Computed values

Cl4CuSr in I4/mcm, No. 140
functional: r²SCAN
remark: not the ground state
CBM effective mass: 1.14 m₀

CoCr2O6Sn in R3, No. 146
functional: TASK
CBM effective mass: 1.67 m₀

TaV2MoO6 in R3
functional: r²SCAN
remark: doubtful
CBM effective mass: 1.27 m₀

MgCd4Te2Se3 in P1
functional: HSE
CBM effective mass: 0.13 m₀

Mg4SnS5 in Immm
functional: GGA-PBEsol
CBM effective mass: 0.37 m₀

PbSeTe4Zn4 in R3m, No. 160
functional: GGA-PBEsol
CBM effective mass: 0.63 m₀

Au2CaGeSe2Te2 in C2
functional: GGA-PBEsol
CBM effective mass: 0.24 m₀

AcGaLi2SSe3 in Cm, No. 8
functional: HSE
CBM effective mass: 0.45 m₀

CInNSi in P3m1, No. 156
functional: r²SCAN
CBM effective mass: 0.23 m₀

AgAuIn2Te4 in Fmm2, No. 42
functional: DFT-LDA
CBM effective mass: 0.19 m₀

AlAs4In4Sb in R3m, No. 160
functional: HSE
CBM effective mass: 0.03 m₀

CaSiSr in P42/mmc, No. 131
functional: r²SCAN
remark: doubtful
CBM effective mass: 0.49 m₀

Br5K2P in C2, No. 5
functional: GGA-PBEsol
remark: doubtful
CBM effective mass: 0.82 m₀

B4N3P in Cm, No. 8
functional: r2SCAN-L
CBM effective mass: 0.38 m₀

Nb2O7Sr2 in C2/m, No. 12
functional: DFT-LDA
CBM effective mass: 1.96 m₀

Cu3Se3TaTe in R3m, No. 160
functional: r²SCAN
CBM effective mass: 1.03 m₀

Ca2SnGeP4 in I-4
functional: HSE
CBM effective mass: 1.18 m₀

Pb3S4Sb2Te2 in R-3m, No. 166
functional: BEEF-vdW
CBM effective mass: 0.14 m₀

BaCdF4 in Cmcm, No. 63
functional: DFT-LDA
CBM effective mass: 0.52 m₀

As2CaMgRb2 in P-4m2, No. 115
functional: N12
CBM effective mass: 0.15 m₀

Al2Ga2SSe4Te in Pm, No. 6
functional: PBEsol+D3(BJ)
remark: doubtful
CBM effective mass: 0.41 m₀

AsCsZn in P-6m2, No. 187
functional: HSE
CBM effective mass: 0.10 m₀

CdMg3Se3Te in R3m, No. 160
functional: PBEsol+U
CBM effective mass: 0.16 m₀

BaLiP2Sc in I-4m2, No. 119
functional: TASK
CBM effective mass: 0.54 m₀